Calculated properties

According to HSE06+D3(BJ), monoclinic C10H4Br4N2 [Cc, No. 9] (under an applied pressure of 4 GPa) has a minimum optical phonon frequency ω_min at the Γ point (imaginary modes negative) of 47.51 cm⁻¹.

At the SevenNet-0 (machine-learned potential) level, orthorhombic In5As2Sb3 [Immm, No. 71] shows an atomic volume of 26.8 Å³/atom.

According to r2SCAN+SOC, Ca5Cd [C2/m] has a computed E_gap of 0.00 eV.

According to SevenNet-l3i5 (machine-learned potential), rhombohedral Zr6O3N [R3, No. 146] has an atomic volume of 14.4 Å³/atom.